{"compound": "defect chalcopyrite Ga2S4Zn", "system": "+2% (001) biaxial strain, out-of-plane dimension fixed", "method": "HSE06@PBE", "calculated smallest direct gap [eV]": 3.268}
{"compound": "Cs2Sn4Cl5Br5", "space_group": "Cm", "system": "-1.2% uniaxial strain along [100]", "method": "HSE06@PBE", "calculated smallest direct gap [eV]": 3.846}